{"compound": "Sn₇Os₃", "space_group": "Im-3m", "method": "r²SCAN", "bulk elastic modulus [GPa]": 133}
{"compound": "MoMnTlF₆", "space_group": "P-31c", "method": "r²SCAN+U shifted to the HSE06 gap", "n(0)": 1.60, "ion-clamped dielectric constant": 2.57, "index of refraction at 589 nm": 1.63, "Δn (long-wavelength limit)": 0.015, "birefringence Δn at 589 nm": 0.016, "Abbe value": 35}
{"compound": "V5O12", "space_group": "C2", "method": "r²SCAN+U", "rate of change of the band gap with pressure [meV/GPa]": -23.5, "calculated volumetric deformation potential of the energy gap [eV]": 1.10, "calculated dE_g^dir/d ln V [eV]": 0.60, "volume scaling exponent of the magnetic moment": 0.30, "K [GPa]": 47.0}
{"compound": "UInKCl₆", "space_group": "P-31c", "method": "r²SCAN+U", "magnitude of the U spin magnetic moment with spin-orbit coupling [μB]": 1.78, "total ms (with SOC) [μB per formula unit]": 1.90}
{"compound": "Zn₁₇Pr₂", "space_group": "R-3m", "method": "r²SCAN", "reflectance dip wavelength [nm]": 650, "minimum reflectance of the dip [%]": 59}
{"compound": "YTlNa₂Cl₆", "space_group": "R-3", "method": "r²SCAN shifted to the HSE06 gap with spin–orbit coupling", "direct absorption onset at α = 1 μm⁻¹ [eV]": 5.12, "calculated onset energy in excess of the band gap Eg [eV]": 0.00, "direct absorption onset at α = 10 μm⁻¹ [eV]": 5.23, "589 nm absorption coefficient due to k-conserving transitions [per μm]": 0.00, "ideal PCE at 0.5 μm absorber thickness (direct transitions only) [%]": 0.0}
{"compound": "EuLi₂SiSe₄", "space_group": "I-42m", "method": "r²SCAN", "calculated direct gap Eg^dir [eV]": 0.72}
{"compound": "MgTlNaBr₆", "space_group": "P-31c", "method": "r²SCAN+rVV10", "electric field gradient Vzz at Mg [×10²¹ V/m²]": -0.023, "electric field gradient asymmetry η at the magnesium nucleus": 0.00, "Mg NQCC (absolute value) [MHz]": 0.110, "highest ν_NQR(Mg) [MHz]": 0.033, "electric field gradient Vzz at Br [×10²¹ V/m²]": 24.5, "electric field gradient asymmetry η at the bromine nucleus": 0.90}